Simulation summary

Cl6 Ge1 Mn1 Tl2 [No. 148], neutral interstitial Cl, 30-atom supercell
functional: HSE06
remark: not the ground state
theoretical largest spacing between adjacent energy levels near the Fermi level: 2.587 eV
theoretical energy separation between the highest filled and lowest empty states: 0.000 eV
total spin magnetic moment of the cell: 14 μB
largest single-site spin moment (m<sub>max</sub>): 4.508 μB

Ag1 La1 Mg1 [No. 189]
functional: WC
theoretical energy gap: 0.00 eV

Sn4Hf3ZrS12 [Pm]
functional: PET-OMAD-S (machine-learned potential)
G<sub>VRH</sub>: 19.85 GPa
Hill Young's modulus E<sub>H</sub>: 49.31 GPa
highest phonon frequency at q = 0 for the cell used in the calculation: 322.7 cm^-1
energy relative to the composition-weighted average of SnZrS<sub>3</sub> and SnHfS<sub>3</sub> in their Pnma forms: 0.054 meV atom⁻¹
ν (Hill average): 0.242
aggregate compressional wave velocity V<sub>P</sub>: 3.293 km/s

TiMo2Se6 [P3m1], neutral Mo vacancy (site 1 of 2), 36-atom cell, from the pure elements
functional: HSE06
remark: doubtful: it includes the strain energy of another functional's geometry
formation energy E<sub>f</sub>: 6.22 eV

silver chloride (AgCl), (001) film, thickness ≈ 8 Å
functional: BLYP
E<sub>vac</sub> − E<sub>CBM</sub>: 4.35 eV

Sc5PtIn4 [P4/mmm]
functional: PBEsol
DOS near E<sub>F</sub> (about ±0.2 eV): 0.838 states/eV per atom

Mn1 Pd4 Pt1 [No. 12]
functional: HSE06
remark: not the ground state
DOS near E<sub>F</sub> (about ±0.4 eV): 0.528 states/eV per atom
near-E<sub>F</sub> spin polarization: -44.25 %
largest single-site spin moment (m<sub>max</sub>): 4.477 μB
energy relative to the composition-weighted average of MnPt<sub>5</sub> and MnPd<sub>5</sub> in their C2/m forms: -16.71 meV atom⁻¹

gamma′-trinickel aluminide, As-on-Al substitution, sublattice concentration 1/8
functional: PBEsol
DOS near E<sub>F</sub> (about ±0.4 eV): 0.957 states/eV per atom
near-E<sub>F</sub> spin polarization: -16.75 %
total spin magnetic moment of the cell: 3.872 μB
largest single-site spin moment (m<sub>max</sub>): 0.182 μB

Al1 Rh9 V2 [No. 123], In-on-Al substitution, sublattice concentration 1/4
functional: PBEsol
substitutional energy: 1.32 eV

B1 C1 Mg4 [No. 156]
functional: r2SCAN
bulk modulus B: 78 GPa

NbZn7Se8 [P-4m2], far pair
functional: HSEsol
remark: doubtful: the moment doesn't fit the electron count, so bands are partly filled on this k-mesh
theoretical largest spacing between adjacent energy levels near the Fermi level: 1.157 eV
theoretical energy separation between the highest filled and lowest empty states: 0.000 eV
total spin magnetic moment of the cell: 2.25 μB
largest single-site spin moment (m<sub>max</sub>): 0.822 μB

stannite Cu<sub>2</sub>HgGeS<sub>4</sub> [No. 121], Co-on-Ge substitution, sublattice concentration 1/5
functional: r2SCAN
lattice constant a: 5.491 angstrom
cell length c: 10.49 angstrom
average of the 4 shortest interatomic distances from the doping site: 2.219 angstrom
change in cell volume per atom: -0.657 %